Q: What does finite-field PBEsol give for those unreacted O-H bonds that were held in place (6 per cell) around the step O-H* + Ir(MeCp)(chd) → O-Ir(chd)* + MeCpH (chd = 1,3-cyclohexadiene) on α-cristobalite SiO2(101) with 4.9 single silanols per nm² (1.6 nm² cell) (remark: not checked against measurements; the product may have lower forms; each bond is taken as a local mode)?
A: The combined infrared band strength of their stretches following the step, for polarisation normal to the surface is 58 km/mol.